DFT results

zircon-type HfSiO₄, lanthanum–hydrogen defect pair (La_Hf–Hᵢ), lowest-energy configuration for each charge state; HSE (remark: the supercell may bias an open shell's anisotropy; a charge isn't stable at this strain; not checked against measurements); defect level E(+1/0) − E_v, (001) biaxial strain of +2% 0.068 eV